LuPt3Ge (P4mm, tetragonal); HSE06; lowest optical phonon at the zone centre (negative if imaginary) 77.84 cm⁻¹
Fe5B2 (C2/c, monoclinic); PBEsol; lowest optical phonon at the zone centre (negative if imaginary) 125.7 cm⁻¹
Pd8In (I4/mmm, tetragonal); PET-OMat-S (machine-learned potential); lowest optical phonon at the zone centre (negative if imaginary) 107.5 cm⁻¹
MoCu5 (Cmmm); EAM (force field) (remark: doubtful: it relaxed to a cell whose proportions differ from the given one's by over 8%); lowest optical phonon at the zone centre (negative if imaginary) 39.99 cm⁻¹
Mg3Hg2Te5 (I-4m2); PET-MAD-S 1.6 (machine-learned potential); lowest optical phonon at the zone centre (negative if imaginary) 19.71 cm⁻¹
PtPdGeSi (P4mm, tetragonal); MACE-MPA-0 (machine-learned potential); lowest optical phonon at the zone centre (negative if imaginary) 87.29 cm⁻¹
Au2Cu3 (R-3m, rhombohedral); EAM (force field); lowest optical phonon at the zone centre (negative if imaginary) 35.73 cm⁻¹
Cu2ZnBr2I2 (P1, triclinic); GFN1-xTB (tight binding); lowest optical phonon at the zone centre (negative if imaginary) 56.84 cm⁻¹
CoPd2CuSn4 (P3m1, trigonal); PET-OMat-S (machine-learned potential); lowest optical phonon at the zone centre (negative if imaginary) 65.73 cm⁻¹
WAu3Ni (C2/c); PET-OMat-S (machine-learned potential); lowest optical phonon at the zone centre (negative if imaginary) -49.87 cm⁻¹
NaH6PO6 (P212121), at 2.5 GPa; r2SCAN; lowest optical phonon at the zone centre (negative if imaginary) 69.48 cm⁻¹; mean electronic relative permittivity 2.253; long-wavelength refractive index (mean over directions) 1.501 [experiment: NaH6PO6 (orthorhombic, P212121) at ambient pressure: refractive index = 1.4629 (single listed value)]
Au2GeO3 (Imm2, orthorhombic); MACE-MPA-0 (machine-learned potential); lowest optical phonon at the zone centre (negative if imaginary) -108.7 cm⁻¹
Sr2In6Si (P-3m1); PBEsol; lowest optical phonon at the zone centre (negative if imaginary) 31.84 cm⁻¹
Mn2Fe5Pt3 (P2/m, monoclinic); MACE-MPA-0 (machine-learned potential); lowest optical phonon at the zone centre (negative if imaginary) 52.19 cm⁻¹
AlGa (R-3m, rhombohedral), ε_biax = -1.5% in the (0001) plane; LDA (remark: doubtful: the k-mesh, or the interpolation on it, may be too coarse); lowest optical phonon at the zone centre (negative if imaginary) 86.04 cm⁻¹
UV2 (Fd-3m, cubic), ε_[001] = +1.5%, uniaxial; PBEsol; lowest optical phonon at the zone centre (negative if imaginary) 92.01 cm⁻¹